{"formula": "Hf6RuAl2", "sg": "P-62m", "xc": "DFT (PBEsol)", "density of electronic states g(E) within roughly 0.4 eV on either side of the Fermi level [states/eV per atom]": 0.930}
{"formula": "NbSiSe", "sg": "P4/nmm", "case": "sheet, 1 layer", "xc": "PBEsol+DMFT", "largest persistent d-electron local moment in the paramagnet [μB]": 0.060, "largest instantaneous d-shell magnetic moment [μB]": 1.702, "quasiparticle mass renormalisation": 1.089}
{"formula": "Ge5Si5C2", "sg": "P1", "case": "Ga substituting for Si (site 5 of 5), 1 in 10", "xc": "DFT (r2SCAN)", "density of electronic states g(E) within roughly 0.4 eV on either side of the Fermi level [states/eV per atom]": 0.116}
{"formula": "SnSi3C2Ge2", "sg": "Fmm2", "xc": "hybrid DFT (HSE06)", "density of electronic states g(E) within roughly 0.4 eV on either side of the Fermi level [states/eV per atom]": 0.215}